Simulation summary

## MgZnO2 (Pmc21) with Hf on 6.25% of the Mg sites (1.3×10²¹ cm⁻³), ordered alloy, periodic array of neutral dopants, at the undoped r2SCAN lattice, no spin-orbit coupling
TASK on r²SCAN geometries results
remark: the same calculation in HSE06 missed its lab check
calculated change in E_g on adding as many electrons to the undoped host in jellium: -0.182 eV
optical bandgap increase of the undoped host with as many excess electrons in a homogeneous neutralizing background: 1.354 eV
Drude effective mass of the pure host with as many conduction electrons on a homogeneous positive background: 0.593 m_e
bare plasma frequency ω_p of the dopant-free host with equally many electrons in jellium: 2.48 eV

## ZnO (P63mc) with Sc on 1.39% of the Zn sites (5.9×10²⁰ cm⁻³), periodic array of neutral dopants, at the undoped r2SCAN lattice, no spin-orbit coupling
LAK on r²SCAN geometries results
remark: the same calculation in HSE06 missed its lab check
calculated change in E_g on adding as many electrons to the undoped host in jellium: -0.004 eV
optical bandgap increase of the undoped host with as many excess electrons in a homogeneous neutralizing background: 0.920 eV
Drude effective mass of the pure host with as many conduction electrons on a homogeneous positive background: 0.398 m_e
bare plasma frequency ω_p of the dopant-free host with equally many electrons in jellium: 1.43 eV